DFT results

DFT-r2SCAN gives LiRh31 (Pm-3m) a net magnetic moment μ of 0.00 μB per atom.
r2SCAN+rVV10 gives rhombohedral InGeTe₃ (R3̄, No. 148) a formation energy from the elements of -0.27 eV atom⁻¹.
DFT-r2SCAN gives hexagonal Nb₂InB (P6₃/mmc, No. 194) a highest Γ-point phonon frequency without LO–TO splitting of 653 cm-1.
r2SCAN+rVV10 predicts that the neutral V_Zn defect in orthorhombic Cd₂ZnSe₂S (Cmc2₁, No. 36) (under zinc-rich conditions) has an E_f of 4.00 eV.
DFT-r2SCAN predicts that the (201̄) monoclinic Zn₂Ge₂AsP₃ surface (C2, No. 5) has a surface energy of 0.90 J m⁻².
r2SCAN+rVV10 predicts that Pu2PCl2 (R-3m) has a formation energy from the elements of -1.98 eV atom⁻¹.
r2SCAN+rVV10 predicts that rhombohedral MgHfO₃ (R3c, No. 161) has a formation energy from the elements of -3.49 eV atom⁻¹.
In the lab, MnSb (P63/mmc) shows a saturation moment per atom of 1.76 μB (extrapolated to 0 K). DFT-r2SCAN predicts that NiAs-type MnSb (P63/mmc) has a net magnetic moment μ of 1.86 μB per atom.
vdW-DF3-opt2 predicts that γ-GaSe (R3m, No. 160) has a vacuum level offset ΔE_vac between the two sides of an isolated layer of 0.00 eV.
DFT-r2SCAN predicts that cubic PaTc₂Al (Fm3̄m, No. 225) has a B_0 of 192 GPa.
DFT-r2SCAN predicts that monoclinic NaBi₅Nb₄O₁₈ (Cm, No. 8) has a formation energy from the elements of -2.21 eV atom⁻¹.
HSE06 (on a learned potential's structures, which DFT didn't relax again where its forces were small, with any size correction from that potential's own relaxations, and in HSE06's lattice) predicts that orthorhombic BiAlO₃ (Pcca, No. 54) (ion: Cu, by: interstitial, directions: 1) has a HSE06 migration barrier of interstitial Cu along the lowest-energy path of 0.715 eV.
DFT-r2SCAN gives the (101) monoclinic Pd₆B surface (C2/c, No. 15) an E_vac − E_F of 5.05 eV.
In experiments on PbTiO3 (tetragonal, P4mm), the density is 7.999 g/cm³ (single crystal). DFT-HSE06 gives cubic PbTiO₃ (Pm3̄m, No. 221) a calculated direct gap E_g^dir of 2.73 eV, a calculated electronic band gap E_g with SOC included of 2.68 eV, a mass density of 8.34 g/cc and an E_compound − E_competing phases of 46 meV per atom.
When TaS2 (P63/mmc) is measured, the density is 6.86 g/cm³ (hexagonal). r2SCAN+rVV10 predicts that 2H-TaS2 (P63/mmc) has a mass density of 6.96 g/cc and an E_compound − E_competing phases of -12 meV per atom.
DFT-r2SCAN gives orthorhombic Cu₂HgSiSe₃S (Pmn2₁, No. 31) a B_0 of 68 GPa.
DD-r2SCANH with spin-orbit coupling predicts that monoclinic Ag₄CdGe₂S₇ (Cc, No. 9) has a calculated band gap of 2.10 eV.
r2SCAN+rVV10 predicts that trigonal ordered Mg₀.₂Zn₀.₈S (P3m1, No. 156) has a modulus of elasticity in shear of 30 GPa and an E-modulus of 80 GPa.
r2SCAN+U predicts that Mg6FeO8 (Fm-3m) has a mean atomic volume of 9.7 A^3/atom.
DFT-r2SCAN predicts that the (112̄0) rhombohedral ordered CdTe₀.₂Se₀.₈ surface (R3m, No. 160) has a surface energy of 0.32 J m⁻².
DFT-r2SCAN predicts that triclinic Cu₁₆Ga₁₅OsSe₂₄S₈ (P1, No. 1) has a mass density of 5.46 g/cc, an E_compound − E_competing phases of 38 meV per atom, an atomisation energy per atom of 3.63 eV atom⁻¹ and a DOS at the Fermi level of 0.00 per eV per atom.
DFT-r2SCAN predicts that orthorhombic BaY₂O₄ (Pnma, No. 62) has an electronic dielectric permittivity ε_el (r2SCAN meta-GGA) of 4.00.
DFT-r2SCAN gives the (110) cubic Nd₃Au₃Bi₄ surface (I4̄3d, No. 220) a molecular CH₄ adsorption energy (DFT, r2SCAN) of -0.28 eV.
DFT-r2SCAN predicts that the (210) cubic Mg₂IrAl surface (F4̄3m, No. 216) (remark: perhaps lowered by a distortion) has a surface energy of 1.09 J m⁻².